crystal & symmetry & functional & result \\
\hline
Ag₃NbO₄ & Pmn2₁ & r2SCAN with spin–orbit coupling & VB spin splitting 0.00 meV; energy separation of the spin-split conduction bands 0.00 meV \\
AuGaS2 & Fdd2 & r2SCAN with spin–orbit coupling & VB spin splitting 54 meV; energy separation of the spin-split conduction bands 12 meV; spin-splitting parameter α of the conduction band 0.50 eV Å \\
CuPdRhS4 & Imma & r2SCAN with spin–orbit coupling & VB spin splitting 0.00 meV; linear spin-splitting coefficient for holes 0.00 eV Å; energy separation of the spin-split conduction bands 0.00 meV; spin-splitting parameter α of the conduction band 0.00 eV Å \\
Ca₄Si₂O₇F₂ & P2₁/c & r2SCAN with spin–orbit coupling & VB spin splitting 0.00 meV; linear spin-splitting coefficient for holes 0.00 eV Å; energy separation of the spin-split conduction bands 0.00 meV; spin-splitting parameter α of the conduction band 0.00 eV Å \\
Al₂Te₃ & Cc & r2SCAN with spin–orbit coupling & VB spin splitting 7 meV; linear spin-splitting coefficient for holes 0.17 eV Å; energy separation of the spin-split conduction bands 0.00 meV; spin-splitting parameter α of the conduction band 0.23 eV Å \\
NaMg₃(HAsO₄)₂(AsO₄) & C2/c & r2SCAN with spin–orbit coupling & VB spin splitting 0.00 meV; linear spin-splitting coefficient for holes 0.00 eV Å; energy separation of the spin-split conduction bands 0.00 meV; spin-splitting parameter α of the conduction band 0.00 eV Å \\
BaSn(PO₄)₂ & C2/m & r2SCAN with spin–orbit coupling & VB spin splitting 0.00 meV; linear spin-splitting coefficient for holes 0.00 eV Å; energy separation of the spin-split conduction bands 0.00 meV; spin-splitting parameter α of the conduction band 0.00 eV Å \\
Na₃Sc₃GeO₈ & R3̄m & r2SCAN with spin–orbit coupling & VB spin splitting 0.00 meV; linear spin-splitting coefficient for holes 0.00 eV Å; energy separation of the spin-split conduction bands 0.00 meV; spin-splitting parameter α of the conduction band 0.00 eV Å \\
CsTcO₄ & Pnma & r2SCAN with spin–orbit coupling & VB spin splitting 0.00 meV; linear spin-splitting coefficient for holes 0.00 eV Å; energy separation of the spin-split conduction bands 0.00 meV; spin-splitting parameter α of the conduction band 0.00 eV Å \\
C₈H₁₂Br₂Se & C2/c & r2SCAN with spin–orbit coupling & VB spin splitting 0.00 meV; linear spin-splitting coefficient for holes 0.00 eV Å; energy separation of the spin-split conduction bands 0.00 meV; spin-splitting parameter α of the conduction band 0.00 eV Å \\
Ca₂ZnSnF₈ & P2/m & r2SCAN with spin–orbit coupling & VB spin splitting 0.00 meV; linear spin-splitting coefficient for holes 0.00 eV Å; energy separation of the spin-split conduction bands 0.00 meV; spin-splitting parameter α of the conduction band 0.00 eV Å \\
KFe₄HC₁₃O₁₃ & Cc & r2SCAN with spin–orbit coupling & VB spin splitting 3 meV; energy separation of the spin-split conduction bands 0.00 meV \\
LiZr(CO₃)(PO₄) & P2₁ & r2SCAN with spin–orbit coupling & VB spin splitting 0.00 meV; energy separation of the spin-split conduction bands 17 meV \\
C₇H₇N₃O₃ & Pmn2₁ & r2SCAN with spin–orbit coupling & VB spin splitting 0.00 meV; energy separation of the spin-split conduction bands 0.00 meV \\
LiMg₂OsH₇ & P6₃/mmc & r2SCAN with spin–orbit coupling & VB spin splitting 0.00 meV; linear spin-splitting coefficient for holes 0.00 eV Å; energy separation of the spin-split conduction bands 0.00 meV; spin-splitting parameter α of the conduction band 0.00 eV Å \\
KCa₂TcN₄ & Pmn2₁ & r2SCAN with spin–orbit coupling & VB spin splitting 1 meV; energy separation of the spin-split conduction bands 0.00 meV \\
Rb₆Be₈O₁₁ & P1̄ & r2SCAN with spin–orbit coupling & VB spin splitting 0.00 meV; linear spin-splitting coefficient for holes 0.00 eV Å; energy separation of the spin-split conduction bands 0.00 meV; spin-splitting parameter α of the conduction band 0.00 eV Å \\
SrCaPb₂Cl₈ & P2/m & r2SCAN with spin–orbit coupling & VB spin splitting 0.00 meV; linear spin-splitting coefficient for holes 0.00 eV Å; energy separation of the spin-split conduction bands 0.00 meV; spin-splitting parameter α of the conduction band 0.00 eV Å \\
ScTaO₄ & P2₁/c & r2SCAN with spin–orbit coupling & VB spin splitting 0.00 meV; linear spin-splitting coefficient for holes 0.00 eV Å; energy separation of the spin-split conduction bands 0.00 meV; spin-splitting parameter α of the conduction band 0.00 eV Å \\
KBiHg₂F₈ & Pmmm & r2SCAN with spin–orbit coupling & VB spin splitting 0.00 meV; linear spin-splitting coefficient for holes 0.00 eV Å; energy separation of the spin-split conduction bands 0.00 meV; spin-splitting parameter α of the conduction band 0.00 eV Å \\
double perovskite Sr₂LuBiO₆ & - & r2SCAN with spin–orbit coupling & VB spin splitting 0.00 meV; linear spin-splitting coefficient for holes 0.00 eV Å; energy separation of the spin-split conduction bands 0.00 meV; spin-splitting parameter α of the conduction band 0.00 eV Å \\
Ca₃Al₂O₆ & I4/mmm & r2SCAN with spin–orbit coupling & VB spin splitting 0.00 meV; linear spin-splitting coefficient for holes 0.00 eV Å; energy separation of the spin-split conduction bands 0.00 meV; spin-splitting parameter α of the conduction band 0.00 eV Å \\
Rb₆BrCl₅ & C2/m & r2SCAN with spin–orbit coupling & VB spin splitting 0.00 meV; linear spin-splitting coefficient for holes 0.00 eV Å; energy separation of the spin-split conduction bands 0.00 meV; spin-splitting parameter α of the conduction band 0.00 eV Å \\
K₂La₂SnS₆ & C2/m & r2SCAN with spin–orbit coupling & VB spin splitting 0.00 meV; linear spin-splitting coefficient for holes 0.00 eV Å; energy separation of the spin-split conduction bands 0.00 meV; spin-splitting parameter α of the conduction band 0.00 eV Å \\